Task: estimate the DFT-r2SCAN result for the Si4Ti3Zr2 (111) surface (space group P21/c, monoclinic).
Answer: surface energy γ 2.37 J/m^2

Q: What does DFT-r2SCAN give for the (100) surface of SnGe4O9 (space group C2)?
A: The surface energy γ is 0.84 J/m^2.

Q: What does DFT-r2SCAN give for the AuIn3O6 (110) surface (space group P-1, triclinic)?
A: The surface energy γ is 0.78 J/m^2.

Task: estimate the r²SCAN+rVV10 result for the AlAu2Ti (111) surface (space group Fm-3m, cubic).
Answer: surface energy γ 1.46 J/m^2

Task: estimate the DFT-r2SCAN result for a (0001)-oriented surface of SmOF (samarium oxide fluoride) (space group R-3m, rhombohedral).
Answer: surface energy γ 0.52 J/m^2

Task: estimate the DFT-r2SCAN result for the (110) surface of BaSrHfSnO6 (space group F-43m).
Answer: surface energy γ 1.46 J/m^2

Task: estimate the DFT-r2SCAN result for the Pb2Pt (211) surface (space group I4/mcm, tetragonal).
Answer: surface energy γ 0.42 J/m^2

Task: estimate the DFT-r2SCAN result for the N2Ti3 (103) surface (space group Immm, orthorhombic).
Answer: surface energy γ 1.79 J/m^2